Simulation summary

When a Ge-for-Al substitution next to interstitial N in wurtzite AlN (P6$_3$mc) (charge -1, spin 1/2, about Cs symmetry, nucleus: N with 3 Al at 1.87 to 1.89 Å and 1 Ge at 1.96 Å, 1.96 Å from the atom with the most spin, mean of 2 alike) is calculated with r²SCAN on HSE06 geometries (remark: this charge is never the stable one; in a test radical the isotropic part was over 25% off the all-electron value), the isotropic ¹⁴N hyperfine coupling a is 54.5 MHz and the axial ¹⁴N hyperfine coupling b (A∥ = a + 2b) is 6.14 MHz.
When an ordered monolayer of the amine C18H39N (R-NH2 → RNH2*, R = octadecyl) on bare CoSi2(111), ending in a Si-Co-Si trilayer (2-molecule cell, 5.47 molecules/nm²) is calculated with optB88-vdW on rev-vdW-DF2 geometries (remark: this kind of calculation missed its lab check; such changes were mostly too negative; noisy by about 0.05 eV; not every molecule is bonded to the surface), the change in work function on coating is -2.96 eV.
We ran harmonic transition-state theory on r²SCAN+rVV10//rev-vdW-DF2 on the reaction Ni(tmeda)Cl2* → Ni(tmeda)Cl* + Cl* on Al/Ni-terminated NiAl(110) precovered with 6.1 Cl per nm² (1.64 nm² cell, tmeda: tetramethylethylenediamine) (remark: the same calculation in rev-vdW-DF2 missed its lab check on clean surfaces' barriers; the barrier may be too high, as the path starts above the reactants' lowest state; the layer rearranges into a higher form than its reference, and a lower one may exist; the search may have missed a lower arrangement of the layer; no saddle was found on the path; may be too fast, as any rise to the separated fragments isn't counted; may be bound too weakly, as this method favours another spin) and found that its log10 of the forward rate constant in s⁻¹ (200 °C) is 8.3, its log10 of the forward rate constant in s⁻¹ (300 °C) is 9.3 and its log10 of the forward rate constant in s⁻¹ (400 °C) is 10.0.
We ran DD-PBE0 on HSE06 geometries on a Hg-for-Mg substitution in periclase (MgO) (charge -1, spin 1/2, about Oh symmetry, nucleus: Mg with 6 O at 1.93 to 2.13 Å, 4.29 Å from the atom with the most spin, mean of 6 alike) and found that its quadrupole coupling eQVzz/h of ²⁵Mg is -11.0 MHz and its net spin on the atom (in its Voronoi cell) is 0.007 electrons.
We ran HSE06//r²SCAN+rVV10 on the surface obtained by adsorbing 0.8 HBr per nm² on the bare (001) face of anatase TiO$_2$ (cell area 1.28 nm²) (remark: a rebuilt layer, which a real surface needn't reach; the starting surface has a lower form) and found that its shift of the vacuum level from the unmodified surface (against the potential deep in the slab) is 0.60 eV.
When an N atom (bonded to 2 C and Hf, and to Hf of the surface; one of 2 alike) of intact adsorbed HfCp(NMe2)3 on fluorinated monoclinic HfO$_2$(001) surface with 7.6 bridging F atoms per nm² (adsorption density 0.95 nm⁻²) is calculated with HSE06 ΔSCF on r²SCAN+rVV10 geometries (remark: its lab check passed, but had no case like this; one of several forms of this termination; the surface is metastable, as it has a lower form), the core-level N 1s binding energy (from the vacuum level of the adsorbate-free surface, calibrated to one measured line) is 403.55 eV.
We ran r²SCAN-D4//ωB97X-D3(BJ) on the gas-phase protolysis Ru(Me-amd)2(CO)2 + N2H4 → Ru(Me-amd)(NH2NH)(CO)2 + HMe-amd (HMe-amd: N,N'-dimethylacetamidine, Me-amd: N,N'-dimethylacetamidinate) (remark: the same calculation in ωB97M-V missed its lab check on transition metals' reaction enthalpies) and found that its reaction enthalpy at 298 K is 42.9 kJ/mol.
When the band of the Si-O stretch of O bonded to Hf and Si (mixed with the Hf-O stretch of O bonded to Hf and Si; motion of the slab's own bonds; one mode per cell) at the reacting site after the step O-Hf(C5H5)(OH)2* + H2O → O-Hf(OH)3* + CpH (earlier: HfCp(NMe2)3 binds at O-H and loses NMe2 as HNMe2, then H2O replaces the grafted group's NMe2 with OH, releasing HNMe2 (twice)) on α-cristobalite SiO2(101) with 4.9 single silanols per nm² (1.6 nm² cell) is calculated with GGA-PBEsol (remark: not checked against measurements; the product may have lower forms; rough, from few k-points), the infrared intensity (per cell, summed over both in-plane directions) is 430 km/mol.
When the band of the symmetric Zn-O stretch of O bonded to Al and two Zn (mixed with the Zn-O stretch of OH bonded to two Zn; In-O stretch of OH bonded to Al and In; one mode per cell) at the reacting site after the step O-AlCl2* + H2O → O-AlCl(OH)* + HCl (earlier: AlCl3 monomer binds at O-H and loses Cl as HCl) on OH-terminated amorphous InGaZnO$_4$ (6.9 OH nm⁻²) (simulation cell of 1.2 nm²) is calculated with GGA-PBEsol (remark: not checked against measurements; one small patch, and a learned potential made the glass; the product may have lower forms; less sure, as it couples to atoms that were held), the infrared intensity (per cell, field normal to the surface) is 37 km/mol.
When a Zn atom (with a share of the trapped electrons; neighbours O at 1.94, 2.10 and 2.13 Å; nearest metal Zn at 2.38 Å; 1.65 Å from the defect) at an O vacancy (charge 0; the missing O was bonded to 4 Zn; nearest metals Zn at 1.6 Å, Zn at 1.7 Å, Zn at 1.9 Å, Zn at 2.4 Å and Zn at 3.1 Å) in a-GaZnO (Ga:Zn = 1:5) is calculated with r²SCAN (remark: a learned potential made the glass), the gain of s electrons in the atom's sphere (relative to the same atom without the defect) is 0.10.
We ran rev-vdW-DF2 on the reaction Ni(dmap)2(g) + 2 Al(CH3)3(g) → Ni(s) + 2 Al(dmap)(CH3)2(g) + C2H2(g) + 2 H2(g) (dmap: 1-dimethylamino-2-propoxide) (remark: this method missed its lab check, putting depositions too far uphill) and found that its electronic reaction energy is -0.90 eV, its reaction free energy with each gas at 1 bar (200 °C) is -2.22 eV, its reaction free energy with each gas at 1 bar (300 °C) is -2.42 eV and its reaction free energy with each gas at 1 bar (400 °C) is -2.63 eV.
When an In atom (bonded to 5 O at 2.05 to 2.26 Å; 2.3 Å from the defect's centre; 1.3 Å into the amorphous InGa3Zn2O8 from the interface) at an O vacancy with added 2 F (charge 0; 0.3 Å into the amorphous HfO2 from the interface) in a stack of amorphous HfO2 on amorphous InGa3Zn2O8 is calculated with r²SCAN ΔSCF on HSE06 geometries (remark: atoms' shifts narrowly missed their lab check; one small model of the interface), the core-level In 3d binding-energy shift (relative to the same atom without the defect) is 0.18 eV.
We ran rev-vdW-DF2 on Al(N(CH3)2)3 adsorbed on Al-terminated θ-CuAl2(001) precovered with 1.1 iPr-amd per nm² (1.83 nm² cell, iPr-amd: N,N'-diisopropylacetamidinate) (remark: the surface itself rearranges) and found that its shortest bond from adsorbate Al to surface Al is 2.66 Å, its shortest bond from adsorbate N to surface Al is 2.00 Å, its longest Al-N bond length within the adsorbate is 1.98 Å and its longest C-N bond length within the adsorbate is 1.49 Å.
We ran r²SCAN on Co on Al's site in rhombohedral LaAlO3 (R-3c) (in its lowest form at each charge) (remark: rough, as the host's stress is far from linear; a doubtful electronic state; not checked against measurements) and found that its pressure coefficient of the transition level's height above the valence band (+1/0) is 4 meV/GPa and its pressure coefficient of the transition level's depth below the conduction band (+1/0) is -10 meV/GPa.
We ran RPBE on Cr at the coincidence interface of Cu(111) with N-terminated WC-type TaN(0001) (one solute atom per 0.66 nm², matched at 4:3 surface cells, rotated by 30°, TaN strained by -0.6% and -0.6%) (remark: not checked against measurements; an idealized interface, with no sites tried inside the TaN; the two sides sheared, so it depends on the coverage) and found that its segregation energy from a substitutional site in bulk Cu (negative if bound) (most stable site) is -1.41 eV.
We ran r²SCAN+rVV10 on monoclinic (P21/c) HfO2 with La on 12.5% of the cation sites and F on 6.25% of the anion sites (stress-free, one quasi-random Hf28La4O60F4 cell) and found that its mean bond length of La is 2.378 Å and its mean bond length of Hf is 2.130 Å.
We ran HSE06 on r²SCAN geometries on an O atom (bonded to 3 Ga; 2.84 Å from the defect) at an O vacancy holding one H (charge -1; as H on metal; the missing O was bonded to 3 Ga; nearest metals Ga at 1.5 Å, Ga at 1.7 Å, Ga at 2.0 Å, Ga at 3.1 Å and Ga at 3.3 Å) in a-Ga$_2$O$_3$ (remark: such values missed their lab check; a learned potential made the glass; metals trap two of the electrons) and found that its quadrupole coupling C_Q of ¹⁷O is 5.24 MHz.
We ran HSE06+D3(BJ) on a near-interfacial O_i defect in the a-HfO$_2$/single-layer WS$_2$ heterostructure (0.3 Å into the monolayer WS2 from interface 1, bonded to 3 Hf at charge +1, bonded to 3 Hf at charge -2) (remark: one site in one model; the defect moves or rebonds away from this site; its depth differs with its charge) and found that its net spin moment (charge state +1) is 1 μB, its length of the O atom's shortest bond, to Hf (charge state +1) is 1.974 Å, its intrinsic atomic orbital (IAO) charge of the O atom (charge state +1) is -0.76 e and its largest Hirshfeld spin of one atom, on O (charge state +1) is 0.56 μB.
When a S-for-O substitution in rhombohedral BaTiO$_3$ (Δμ$_i$ = 0 for all elements, relative to the elemental phases) is calculated with r²SCAN with HSE06 band edges (remark: not checked against measurements), the formation energy with Fermi level in mid gap is 4.26 eV and the most stable charge with Fermi level in mid gap is 0.00 e.
We ran r²SCAN molecular dynamics on one impact of a neutral 25 eV Ar atom on bare Ge(100)-p(2×2) surface with asymmetric dimers (normal incidence, aimed 0.1 Å from the topmost Ge atom, impact parameters 0.10 Å to top-layer Ge and 1.87 Å to Ge lying 1.6 Å below the top, slab temperature 0 K, depth measured from the topmost host atom (negative above it)) (remark: one trajectory, not a mean) and found that its kinetic energy of the slab (at 54.9 fs) is 20.91 eV, its kinetic energy of the slab (at 74.8 fs) is 12.94 eV, its kinetic energy of the slab (at 116.4 fs) is 12.90 eV and its kinetic energy of the slab (at 494.4 fs) is 4.52 eV.
When the gas-phase abstraction Cu(P(CH3)3)(acac) + O → Cu(P(CH2)(CH3)2)(acac) + OH (acac: acetylacetonate) is calculated with PBE0-D3(BJ)//ωB97X-D3(BJ) (remark: the same calculation in ωB97M-V missed its lab check on transition metals' reaction enthalpies), the reaction enthalpy at 298 K is -24.1 kJ/mol.
We ran rev-vdW-DF2 on an ordered monolayer of the carboxylic acid C12H24O3 (R-COOH → RCOO* + ½ H2, R = 11-hydroxyundecyl) on bare W(110) (4.04 molecules per nm², 2 per cell) (remark: not checked against measurements; a carboxylate has bent over, and binds through its carbon too) and found that its reaction energy per molecule (from the uncoated surface and the gas, negative if favourable) is -3.11 eV and its reaction energy per area (from the uncoated surface and the gas, negative if favourable) is -12.6 eV/nm².
When the reactant complex of the gas-phase ligand exchange MoH2(EtCp)2 + AlH3 → MoH3(EtCp) + AlH2(EtCp) (singlet) is calculated with PW6B95-D3(BJ)//ωB97X-D3(BJ) (remark: not checked against measurements), the enthalpy at 298 K relative to the separated reactants is -111.3 kJ/mol.
When a free-standing 0.71 nm thick (111) film of Au (Fm-3m) (3 atomic layers, with 6.8 H atoms/nm² adsorbed in an ordered layer on the top face) is calculated with r²SCAN (remark: not checked against measurements; the adsorbed layer is unstable against desorbing as molecules), the adsorption energy per H atom (against ½ H2, negative if bound, without zero-point energy) is 0.14 eV.